Relaxed structures from a DFT study of a free-standing (-111) film of 6 cation layers cut from monoclinic (P21/c) HfO2; with 2 H2O taken up on each face, doped with 2 Al for Hf and 1 O vacancy per 44 Å² cell

They can include metastable forms, forms that only their symmetry keeps from distorting, and reference structures, such as a clean host or a free molecule. Many lattices were held, and may come from another functional. Learned potentials proposed many of the starting structures, and made any amorphous part.

A film (2 Al, 8 H, 22 Hf and 51 O atoms), relaxed in r2SCAN+rVV10:
83
Lattice="6.6928 0 0 3.2212 6.5086 0 0 0 34.4" pbc="T T F"
H 1.5 0.75 6.995
H 4.96 0.148 7.144
H 3.747 1.143 7.194
O 4.757 1.091 7.238
O 2.16 1.187 7.54
H 8.36 3.374 7.774
O 8.411 4.24 8.213
O 5.479 3.539 8.762
O 0.123 0.005 8.927
Hf 3.57 4.422 9.314
Hf 5.315 1.51 9.403
O 3.369 2.39 9.464
Hf 2.021 0.833 9.591
O 7.173 6.406 9.553
Hf 6.974 4.42 9.89
O 7.266 2.25 10.181
O 5.068 5.353 10.471
O 8.939 4.548 10.795
O 5.115 1.77 11.431
O 2.299 1.081 11.819
O 6.785 4.171 12.016
Hf 7.031 1.973 12.324
O 3.367 6.462 12.532
Hf 5.295 5.59 12.621
Hf 8.756 4.905 12.798
O 4.005 4.007 12.865
Hf 3.814 1.987 13.013
O 7.261 6.309 13.354
O 1.832 2.905 13.551
O 5.742 2.121 13.91
O 5.1 5.965 14.617
O 9.006 5.177 14.973
O 3.577 1.761 15.161
Hf 7.031 6.086 15.498
O 6.837 4.059 15.623
Hf 2.081 3.167 15.734
Hf 5.546 2.496 15.909
O 7.478 1.611 16.033
Hf 3.805 6.098 16.192
O 4.054 3.907 16.484
O 5.307 0.498 16.706
O 5.744 6.216 17.083
O 1.885 3.564 17.724
O 5.789 2.769 18.108
O 3.576 5.872 18.326
Hf 3.822 3.686 18.616
O 3.623 1.663 18.79
Hf 5.552 0.772 18.913
Hf 2.329 0.104 19.075
O 7.479 5.722 19.185
Hf 7.292 3.694 19.306
O 0.828 1.51 19.635
O 5.325 4.6 19.836
O 2.522 3.836 20.177
O 5.372 1.114 20.926
O 2.56 0.402 21.272
O 7.061 3.43 21.446
Hf 7.293 1.278 21.767
O 3.65 5.764 21.869
Hf 5.542 4.844 22.002
O 4.234 3.285 22.243
Hf 2.328 4.202 22.178
Hf 4.071 1.268 22.537
O 7.438 5.576 22.718
O 2.124 2.2 23.06
O 6.002 1.47 23.415
O 2.598 4.898 24.141
O 5.397 4.917 24.09
O 3.693 0.862 24.607
Al 2.321 2.071 24.924
Hf 7.348 5.306 24.871
Al 6.423 1.869 25.067
O 7.51 3.248 25.079
O 1.092 0.765 25.426
Hf 3.978 5.231 25.499
O 3.382 3.18 25.945
H 4.15 2.648 26.303
O 8.775 5.807 26.438
O 5.513 1.966 26.593
O 5.87 5.11 26.56
H 5.471 0.19 26.829
H 5.962 2.62 27.142
H 6.126 5.485 27.405

A film (2 Al, 8 H, 22 Hf and 51 O atoms), relaxed in r2SCAN+rVV10:
83
Lattice="6.6928 0 0 3.2212 6.5086 0 0 0 34.3" pbc="T T F"
H 1.495 0.793 6.977
H 4.954 0.184 7.121
O 4.755 1.126 7.218
H 3.745 1.182 7.175
O 2.156 1.228 7.523
H 8.362 3.4 7.757
O 8.412 4.267 8.195
O 5.479 3.568 8.743
O 0.123 0.035 8.907
Hf 3.569 4.452 9.295
Hf 5.316 1.539 9.384
O 3.37 2.42 9.45
O 7.171 6.436 9.529
Hf 2.021 0.863 9.572
Hf 6.974 4.45 9.87
O 7.266 2.28 10.163
O 5.068 5.383 10.452
O 8.938 4.581 10.775
O 5.115 1.794 11.413
O 2.299 1.109 11.801
O 6.785 4.199 11.996
Hf 7.031 2.001 12.305
O 3.368 6.49 12.516
Hf 5.295 5.618 12.602
O 4.005 4.034 12.842
Hf 8.757 4.933 12.779
Hf 3.815 2.015 12.994
O 7.261 6.336 13.336
O 1.833 2.933 13.532
O 5.742 2.151 13.891
O 5.1 5.987 14.599
O 9.007 5.203 14.955
O 3.577 1.787 15.142
Hf 7.031 6.112 15.479
O 6.838 4.085 15.608
Hf 2.081 3.193 15.715
Hf 5.547 2.521 15.891
O 7.478 1.636 16.012
Hf 3.805 6.123 16.175
O 4.054 3.932 16.466
O 5.307 0.523 16.688
O 5.744 6.245 17.064
O 1.886 3.585 17.706
O 5.789 2.791 18.09
O 3.575 5.896 18.307
Hf 3.821 3.709 18.597
O 3.624 1.687 18.775
Hf 5.551 0.795 18.898
Hf 2.328 0.13 19.056
O 7.478 5.746 19.169
Hf 7.294 3.715 19.288
O 0.826 1.532 19.619
O 5.326 4.623 19.811
O 2.522 3.862 20.162
O 5.37 1.137 20.913
O 2.559 0.429 21.255
O 7.063 3.447 21.426
Hf 7.29 1.301 21.757
O 3.647 5.785 21.84
Hf 5.542 4.866 21.964
O 4.232 3.305 22.225
Hf 2.331 4.225 22.166
Hf 4.073 1.286 22.526
O 7.433 5.59 22.69
O 2.128 2.222 23.054
O 6.002 1.494 23.411
O 5.385 4.945 24.038
O 2.583 4.972 24.133
O 3.669 0.843 24.591
Hf 7.322 5.31 24.844
Al 2.321 2.071 24.918
Al 6.432 1.878 25.073
O 7.515 3.257 25.067
O 1.091 0.755 25.423
Hf 4 5.223 25.479
O 3.403 3.183 25.905
H 4.191 2.653 26.263
O 8.742 5.726 26.49
O 5.511 2.014 26.562
O 5.847 5.008 26.561
H 5.345 1.121 26.898
H 6.022 4.14 26.954
H 8.474 5.328 27.323

A film (2 Al, 8 H, 22 Hf and 51 O atoms), relaxed in r2SCAN+rVV10:
83
Lattice="6.6928 0 0 3.2212 6.5086 0 0 0 34.3" pbc="T T F"
H 1.532 0.717 6.993
H 4.993 0.122 7.148
H 3.778 1.115 7.193
O 4.789 1.064 7.238
O 2.192 1.155 7.537
H 1.694 3.359 7.767
O 8.44 4.223 8.21
O 5.509 3.519 8.758
O 3.372 6.493 8.926
Hf 3.599 4.402 9.311
Hf 5.345 1.49 9.401
O 3.398 2.369 9.458
Hf 2.05 0.813 9.589
O 7.202 6.387 9.556
Hf 7.003 4.4 9.887
O 7.295 2.23 10.179
O 5.097 5.333 10.468
O 2.276 4.526 10.792
O 5.144 1.753 11.43
O 2.328 1.063 11.817
O 6.814 4.152 12.013
Hf 7.06 1.954 12.323
O 3.396 6.443 12.53
Hf 5.325 5.571 12.616
Hf 8.786 4.884 12.796
O 4.035 3.988 12.86
Hf 3.842 1.97 13.012
O 7.291 6.291 13.351
O 1.861 2.886 13.55
O 5.771 2.105 13.909
O 5.129 5.942 14.612
O 9.036 5.156 14.972
O 3.605 1.744 15.159
Hf 7.06 6.068 15.492
O 6.867 4.042 15.625
Hf 2.11 3.149 15.742
Hf 5.574 2.482 15.907
O 0.813 1.592 16.031
Hf 3.837 6.077 16.187
O 4.082 3.888 16.491
O 5.336 0.481 16.698
O 5.773 6.203 17.075
O 1.913 3.539 17.732
O 5.82 2.748 18.11
O 3.606 5.854 18.32
Hf 3.848 3.665 18.633
O 3.652 1.642 18.797
Hf 5.583 0.751 18.886
Hf 2.359 0.075 19.069
O 7.511 5.7 19.156
Hf 7.316 3.681 19.317
O 0.858 1.486 19.654
O 5.351 4.591 19.835
O 2.543 3.816 20.191
O 5.388 1.058 20.902
O 2.619 0.318 21.268
O 7.088 3.462 21.465
Hf 7.298 1.236 21.771
O 3.657 5.739 21.928
O 4.309 3.251 22.139
Hf 5.592 4.837 22.055
Hf 2.349 4.197 22.198
Hf 4.106 1.268 22.472
O 2.091 2.131 22.978
O 7.573 5.577 22.951
O 6.013 1.435 23.389
O 5.37 5.338 24.048
O 3.01 4.131 24.163
O 3.837 1.119 24.674
Al 7.055 5.572 24.854
Hf 2.258 2.427 25.045
Al 5.729 1.188 25.137
O 7.32 3.738 25.139
O 0.874 0.965 25.515
Hf 3.929 5.321 25.481
O 8.686 6.011 25.632
H 6.571 3.412 25.685
O 5.879 5.52 26.422
O 5.522 2.338 26.511
O 3.314 3.537 26.581
H 4.144 3.033 26.818
H 6.152 2.125 27.204
H 6.239 5.474 27.307

A film (2 Al, 8 H, 22 Hf and 51 O atoms), relaxed in r2SCAN+rVV10:
83
Lattice="6.6928 0 0 3.2212 6.5086 0 0 0 34.5" pbc="T T F"
H 1.565 0.736 7.021
H 5.027 0.138 7.173
H 3.812 1.131 7.22
O 4.822 1.08 7.265
O 2.225 1.173 7.565
H 1.729 3.37 7.797
O 8.474 4.235 8.239
O 5.542 3.532 8.788
O 3.406 6.507 8.954
Hf 3.632 4.415 9.34
Hf 5.378 1.503 9.43
O 3.432 2.382 9.488
Hf 2.083 0.826 9.616
O 7.236 6.399 9.582
Hf 7.037 4.413 9.916
O 7.329 2.243 10.207
O 5.13 5.347 10.496
O 2.309 4.541 10.821
O 5.177 1.764 11.459
O 2.362 1.075 11.846
O 6.847 4.165 12.041
Hf 7.093 1.967 12.352
Hf 5.358 5.584 12.644
O 3.429 6.456 12.561
Hf 8.819 4.897 12.825
O 4.067 4.001 12.887
Hf 3.876 1.983 13.041
O 7.324 6.303 13.381
O 1.894 2.899 13.58
O 5.803 2.121 13.938
O 5.163 5.951 14.642
O 9.069 5.167 15.002
O 3.638 1.757 15.188
Hf 7.093 6.08 15.521
O 6.901 4.055 15.66
Hf 2.143 3.16 15.773
Hf 5.607 2.494 15.937
O 0.844 1.603 16.058
Hf 3.87 6.088 16.216
O 4.115 3.899 16.523
O 5.369 0.493 16.727
O 5.805 6.22 17.103
O 1.947 3.542 17.766
O 5.852 2.758 18.142
O 3.639 5.863 18.348
Hf 3.88 3.674 18.666
O 3.685 1.653 18.834
Hf 5.616 0.76 18.914
Hf 2.392 0.085 19.099
O 7.542 5.708 19.177
Hf 7.349 3.69 19.35
O 0.889 1.493 19.685
O 5.384 4.601 19.865
O 2.574 3.835 20.227
O 5.42 1.054 20.93
O 2.65 0.324 21.299
O 7.122 3.465 21.494
Hf 0.628 1.238 21.801
O 3.693 5.741 21.971
Hf 5.631 4.84 22.081
O 4.345 3.251 22.159
Hf 2.392 4.199 22.238
Hf 4.138 1.269 22.503
O 2.115 2.144 23.006
O 7.622 5.578 22.974
O 6.032 1.436 23.414
O 5.415 5.378 24.059
O 3.103 4.101 24.221
O 3.836 1.095 24.703
Al 7.092 5.59 24.885
Hf 2.258 2.421 25.055
Al 5.74 1.219 25.176
O 7.368 3.767 25.166
O 0.901 0.963 25.493
Hf 3.983 5.368 25.49
H 6.59 3.393 25.687
O 8.724 6.031 25.662
O 5.611 2.481 26.394
O 5.886 5.544 26.493
H 4.749 2.772 26.722
O 3.232 3.587 26.692
H 6.222 5.009 27.214
H 2.712 3.768 27.479

A film (2 Al, 8 H, 22 Hf and 51 O atoms), relaxed in r2SCAN+rVV10:
83
Lattice="6.6928 0 0 3.2212 6.5086 0 0 0 34.4" pbc="T T F"
H 1.539 1.011 7.022
H 4.991 0.36 7.147
H 3.797 1.373 7.214
O 4.805 1.304 7.252
O 2.201 1.441 7.571
H 8.433 3.524 7.81
O 8.473 4.4 8.237
O 5.533 3.713 8.786
O 0.184 0.19 8.938
Hf 3.624 4.604 9.337
Hf 5.373 1.687 9.427
O 3.996 0.077 9.532
O 3.43 2.576 9.527
Hf 2.078 1.017 9.613
Hf 7.031 4.603 9.904
O 7.323 2.431 10.213
O 5.124 5.538 10.488
O 8.985 4.775 10.807
O 5.179 1.888 11.458
O 2.355 1.239 11.845
O 6.844 4.346 12.028
Hf 7.087 2.142 12.349
O 0.213 0.132 12.632
Hf 5.355 5.752 12.641
O 4.048 4.168 12.81
Hf 8.816 5.068 12.82
Hf 3.87 2.159 13.033
O 7.323 6.471 13.399
O 1.888 3.075 13.57
O 5.784 2.38 13.915
O 5.181 5.988 14.654
O 9.065 5.29 15.01
O 3.641 1.911 15.168
Hf 7.09 6.222 15.529
Hf 2.143 3.29 15.783
O 6.919 4.215 15.815
O 7.509 1.727 15.903
Hf 5.613 2.632 15.93
Hf 3.876 6.235 16.205
O 4.123 4.031 16.553
O 5.371 0.639 16.714
O 2.557 0.04 17.079
O 1.994 3.405 17.801
O 5.851 2.779 18.164
O 3.666 5.977 18.324
Hf 3.884 3.718 18.673
Hf 5.637 0.811 18.911
O 7.498 5.768 18.896
Hf 2.396 0.153 19.11
O 3.73 1.741 19.228
Hf 7.381 3.811 19.386
O 0.891 1.569 19.849
O 5.377 4.662 19.82
O 2.584 4.121 20.157
O 5.493 0.668 20.933
O 2.592 0.07 21.363
O 7.248 4.027 21.471
Al 5.585 4.712 21.752
Hf 0.655 1.037 21.896
O 4.29 3.393 21.87
Al 2.449 4.078 21.954
Hf 4.099 1.446 22.163
O 3.522 5.636 22.43
O 2.191 2.286 22.577
O 5.913 1.867 23.091
O 5.797 4.978 23.548
O 8.778 4.332 23.877
O 3.85 0.813 24.21
O 0.994 0.809 24.456
Hf 3.932 5.26 24.501
Hf 2.287 2.371 24.756
Hf 7.192 5.219 24.936
O 4.162 3.248 25.029
Hf 5.741 1.681 25.07
O 7.174 3.187 25.531
O 8.936 6.178 25.629
O 5.481 5.49 26.123
H 5.477 6.401 26.501
O 2.602 1.637 26.733
H 4.112 1.878 27.201
O 5.117 2.035 27.23
H 5.2 2.997 27.311
H 1.946 1.918 27.378

A film (2 Al, 8 H, 22 Hf and 51 O atoms), relaxed in r2SCAN+rVV10:
83
Lattice="6.6928 0 0 3.2212 6.5086 0 0 0 34.5" pbc="T T F"
H 1.548 1.029 6.982
H 4.998 0.379 7.105
O 4.812 1.323 7.212
H 3.803 1.391 7.175
O 2.209 1.46 7.531
H 8.44 3.541 7.77
O 8.48 4.416 8.197
O 5.541 3.73 8.744
O 0.192 0.208 8.896
Hf 3.632 4.622 9.297
Hf 5.38 1.704 9.386
O 4.003 0.094 9.492
O 3.437 2.593 9.488
Hf 2.085 1.034 9.573
Hf 7.038 4.62 9.863
O 7.33 2.447 10.173
O 5.131 5.555 10.447
O 8.992 4.793 10.767
O 5.187 1.903 11.418
O 2.362 1.256 11.805
O 6.851 4.363 11.988
Hf 7.093 2.159 12.309
O 0.22 0.149 12.594
Hf 5.362 5.769 12.601
O 4.055 4.184 12.767
Hf 8.823 5.084 12.781
Hf 3.877 2.176 12.992
O 7.33 6.487 13.36
O 1.895 3.091 13.53
O 5.791 2.4 13.875
O 5.189 6.001 14.615
O 9.072 5.305 14.971
O 3.649 1.927 15.128
Hf 7.097 6.238 15.491
Hf 2.151 3.306 15.744
O 6.927 4.232 15.782
O 7.516 1.742 15.858
Hf 5.62 2.648 15.89
Hf 3.884 6.251 16.165
O 4.13 4.046 16.514
O 5.379 0.655 16.675
O 2.564 0.062 17.039
O 2.003 3.41 17.763
O 5.856 2.792 18.126
O 3.674 5.992 18.283
Hf 3.892 3.731 18.634
Hf 5.646 0.824 18.874
O 7.504 5.783 18.851
Hf 2.402 0.17 19.072
O 3.74 1.755 19.207
Hf 7.388 3.826 19.346
O 0.897 1.585 19.814
O 5.384 4.678 19.778
O 2.591 4.142 20.113
O 5.505 0.667 20.895
O 2.597 0.081 21.325
O 7.257 4.049 21.429
Al 5.591 4.726 21.71
O 4.299 3.406 21.823
Hf 0.66 1.047 21.867
Al 2.46 4.095 21.908
Hf 4.103 1.458 22.109
O 3.537 5.644 22.392
O 2.199 2.306 22.523
O 5.907 1.88 23.047
O 5.807 4.982 23.507
O 8.8 4.343 23.837
O 3.852 0.832 24.167
O 1.001 0.832 24.384
Hf 3.948 5.28 24.468
Hf 2.292 2.391 24.7
Hf 7.203 5.241 24.888
Hf 5.735 1.732 25.029
O 4.176 3.257 25.028
O 7.174 3.209 25.472
O 8.966 6.187 25.586
O 5.509 5.563 26.064
H 5.466 6.47 26.448
O 2.512 1.7 26.708
H 3.978 1.815 27.127
O 5.001 1.734 27.174
H 1.867 2.077 27.313
H 5.171 0.849 27.518

A film (2 Al, 8 H, 22 Hf and 51 O atoms), relaxed in r2SCAN+rVV10:
83
Lattice="6.6928 0 0 3.2212 6.5086 0 0 0 34.4" pbc="T T F"
H 1.524 1.053 6.994
H 4.975 0.4 7.12
O 4.789 1.344 7.224
H 3.781 1.414 7.186
O 2.185 1.484 7.543
H 8.417 3.565 7.781
O 8.457 4.44 8.208
O 5.517 3.754 8.756
O 0.168 0.232 8.908
Hf 3.608 4.646 9.308
Hf 5.356 1.728 9.398
O 3.98 0.117 9.504
O 3.414 2.617 9.5
Hf 2.062 1.058 9.584
Hf 7.015 4.643 9.875
O 7.307 2.471 10.185
O 5.107 5.578 10.459
O 8.969 4.816 10.778
O 5.163 1.928 11.43
O 2.339 1.28 11.817
O 6.827 4.386 11.999
Hf 7.071 2.182 12.321
O 0.196 0.172 12.603
Hf 5.338 5.792 12.612
O 4.032 4.207 12.781
Hf 8.799 5.107 12.792
Hf 3.854 2.199 13.006
O 4.086 0.002 13.37
O 1.873 3.115 13.543
O 5.769 2.418 13.888
O 5.166 6.031 14.625
O 9.051 5.33 14.982
O 3.626 1.95 15.142
Hf 7.075 6.262 15.5
Hf 2.128 3.331 15.758
O 6.904 4.254 15.781
O 7.497 1.766 15.882
Hf 5.599 2.672 15.903
Hf 3.863 6.273 16.177
O 4.109 4.07 16.524
O 5.357 0.678 16.688
O 2.545 0.069 17.052
O 1.977 3.459 17.777
O 5.839 2.826 18.138
O 3.653 6.015 18.299
Hf 3.87 3.76 18.645
Hf 5.624 0.855 18.881
O 7.487 5.807 18.881
Hf 2.385 0.19 19.084
O 3.715 1.779 19.181
Hf 7.37 3.851 19.373
O 0.882 1.611 19.817
O 5.358 4.696 19.806
O 2.577 4.144 20.144
O 5.481 0.725 20.903
O 2.587 0.115 21.331
O 7.235 4.078 21.46
Al 5.559 4.758 21.73
Hf 0.644 1.078 21.863
O 4.278 3.425 21.882
Al 2.448 4.115 21.945
Hf 4.084 1.475 22.146
O 3.53 5.683 22.398
O 2.169 2.318 22.562
O 5.913 1.876 23.09
O 5.759 5.017 23.524
O 8.838 4.367 23.862
O 3.831 0.868 24.169
O 0.979 0.833 24.49
Hf 3.945 5.305 24.504
Hf 2.275 2.403 24.747
Hf 7.182 5.255 24.902
Hf 5.703 1.751 25.066
O 4.155 3.252 25.188
O 7.138 3.267 25.383
O 8.878 6.203 25.624
O 5.505 5.569 26.097
H 5.491 6.481 26.481
O 2.327 1.685 26.738
H 7.38 1.754 27.225
O 6.394 1.586 27.253
H 2.965 2.066 27.347
H 6.304 0.635 27.406

A film (2 Al, 8 H, 22 Hf and 51 O atoms), relaxed in r2SCAN+rVV10:
83
Lattice="6.6928 0 0 3.2212 6.5086 0 0 0 34.6" pbc="T T F"
H 1.501 1.008 6.991
H 4.949 0.367 7.119
O 4.76 1.31 7.227
H 3.751 1.377 7.189
O 2.159 1.438 7.545
H 8.387 3.532 7.798
O 8.427 4.406 8.226
O 5.485 3.721 8.77
O 0.138 0.193 8.918
Hf 3.576 4.61 9.33
Hf 5.326 1.693 9.4
O 3.949 0.08 9.506
O 3.382 2.579 9.505
Hf 2.034 1.015 9.586
Hf 6.983 4.61 9.891
O 7.281 2.435 10.185
O 5.077 5.543 10.478
O 8.939 4.781 10.804
O 5.135 1.888 11.429
O 2.31 1.236 11.817
O 6.792 4.35 12.01
Hf 7.051 2.145 12.308
O 0.172 0.138 12.624
Hf 5.31 5.753 12.639
O 4.004 4.174 12.818
Hf 8.763 5.079 12.821
Hf 3.812 2.157 13
O 7.273 6.473 13.394
O 1.838 3.08 13.532
O 5.741 2.379 13.871
O 5.145 6.002 14.664
O 9.03 5.308 15.024
O 3.584 1.917 15.118
Hf 7.012 6.241 15.564
O 6.893 4.218 15.729
Hf 5.593 2.658 15.836
Hf 2.116 3.294 15.768
O 7.477 1.725 15.916
Hf 3.826 6.236 16.208
O 4.136 3.997 16.532
O 5.295 0.736 16.667
O 5.735 6.44 17.2
O 1.956 3.427 17.738
O 3.27 5.829 18.16
O 5.984 2.922 18.298
Hf 3.95 3.857 18.616
Hf 5.698 0.967 18.783
O 3.759 1.608 18.875
Al 2.435 0.342 19.015
Al 7.638 3.251 19.212
O 1.031 1.421 19.461
O 5.387 5.104 19.565
O 2.435 4.071 19.973
O 5.521 0.858 20.767
O 2.703 0.421 21.113
O 7.084 3.371 21.056
Hf 0.723 1.233 21.65
O 4.341 3.276 21.721
Hf 5.703 4.872 21.684
O 3.775 5.751 21.933
Hf 2.426 4.197 21.976
Hf 4.181 1.314 22.27
O 7.629 5.541 22.567
O 2.214 2.245 22.793
O 6.076 1.635 23.163
O 5.52 5.045 23.773
O 2.664 4.367 24.138
O 3.936 0.975 24.371
Hf 7.445 5.296 24.702
O 1.141 0.822 25.015
Hf 2.49 2.39 25.018
Hf 5.888 1.72 25.201
O 7.288 3.328 25.168
Hf 4.187 5.305 25.225
O 4.381 3.202 25.69
O 8.952 6.214 25.802
O 6.005 5.538 26.345
H 6.027 6.423 26.763
O 2.386 1.854 27.041
H 7.474 1.945 27.413
O 6.469 2.041 27.384
H 6.314 2.988 27.506
H 3.042 2.269 27.609

A film (2 Al, 8 H, 22 Hf and 51 O atoms), relaxed in r2SCAN+rVV10:
83
Lattice="6.6928 0 0 3.2212 6.5086 0 0 0 34.5" pbc="T T F"
H 1.419 1.022 6.98
H 4.866 0.348 7.087
O 4.687 1.292 7.202
H 3.679 1.368 7.168
O 2.082 1.45 7.529
H 8.326 3.479 7.755
O 8.361 4.359 8.176
O 5.42 3.677 8.726
O 6.765 0.168 8.877
Hf 3.512 4.576 9.272
Hf 5.26 1.655 9.379
O 3.877 0.049 9.466
O 3.32 2.553 9.498
Hf 1.962 0.995 9.569
Hf 6.918 4.573 9.839
O 7.204 2.401 10.176
O 5.009 5.51 10.423
O 8.865 4.772 10.731
O 5.068 1.829 11.419
O 2.243 1.196 11.801
O 6.733 4.318 11.966
Hf 6.96 2.106 12.323
O 0.098 0.099 12.612
Hf 5.242 5.717 12.572
O 3.927 4.128 12.694
Hf 8.705 5.024 12.744
Hf 3.775 2.133 12.99
O 7.213 6.428 13.364
O 1.777 3.036 13.504
O 5.664 2.391 13.895
O 5.064 5.88 14.59
O 8.964 5.179 14.927
O 3.54 1.903 15.137
Hf 6.974 6.135 15.463
Hf 2.036 3.224 15.71
O 7.38 1.693 15.791
Hf 5.462 2.568 15.99
O 6.813 4.168 15.952
Hf 3.734 6.211 16.1
O 5.24 0.513 16.589
O 4.096 4.071 16.66
O 2.42 0.093 16.967
O 2.027 3.374 17.71
O 5.771 2.335 18.143
O 3.437 6.017 18.269
Al 3.534 4.179 18.485
Al 5.511 0.598 18.727
O 7.408 5.841 18.844
Hf 5.466 6.48 18.945
Hf 7.218 3.571 19.083
O 5.188 4.52 19.425
O 1.186 1.608 19.569
O 2.521 3.994 19.948
O 5.428 1.002 20.537
O 2.65 0.199 21.049
O 7.04 3.442 21.173
Hf 0.635 1.207 21.535
Hf 5.576 4.777 21.831
O 3.682 5.718 21.801
O 4.27 3.224 21.942
Hf 2.357 4.129 21.921
Hf 4.147 1.207 22.171
O 7.588 5.518 22.583
O 2.149 2.12 22.692
O 6.004 1.506 23.086
O 5.442 5.051 23.805
O 2.613 4.322 24.109
O 3.884 0.925 24.335
Hf 7.401 5.262 24.687
Hf 2.436 2.327 24.934
O 1.069 0.769 25
O 7.209 3.272 25.04
Hf 5.823 1.674 25.133
Hf 4.094 5.258 25.265
O 4.324 3.154 25.648
O 8.888 6.163 25.805
O 5.945 5.477 26.349
H 5.982 6.358 26.768
O 2.308 1.874 26.974
O 6.402 2.036 27.307
H 7.41 1.962 27.338
H 6.22 2.979 27.424
H 2.974 2.301 27.52
